Computed values

HfZrO4 (Pc), Sr on Hf's site next to W on Hf's site, an ordered alloy
functional: HSE06
remark: the host may rearrange around Sr_Hf–W_Hf(+2)
metastable transition level above valence band (+2/+1): 1.16 eV
metastable transition level below conduction band (+2/+1): 4.42 eV

monoclinic ZrO2 (P21/c), N on O's site next to Ti on Zr's site
functional: r2SCAN
metastable transition level above valence band (+2/+1): 1.38 eV
metastable transition level above valence band (+1/0): 1.29 eV
metastable transition level above valence band (0/-1): 1.05 eV